P at the Sn position (site 1 of 4) in trigonal ordered Si0.5Sn0.5 [P3m1] (site fraction 1/16) was studied in DFT (PBEsol) (remark: doubtful: the moment doesn't fit the electron count, so bands are partly filled on this k-mesh), where its net magnetic moment of the simulation cell (spin only) equals 0.767 Bohr magnetons and its largest local magnetic moment (spin contribution) equals 0.062 Bohr magnetons. monoclinic W4B3(110) [C2/m] (t_film = 11.8 Å) was studied in r²SCAN+SOC, where its WF equals 4.0 eV. Within LAK, a neutral Al monovacancy in cubic ordered Ba0.5Sr0.5Al2 [F-43m] (pure-element reservoirs, 24-atom supercell) (remark: doubtful: it includes the strain energy of another functional's geometry) is found to have an E_f of 1.0 eV. Within r²SCAN+SOC, orthorhombic Nb5Ru6Pt(001) [Immm] (t_film = 12.7 Å) is found to have a DOS within ~0.2 eV of EF of 0.691 states/eV per atom.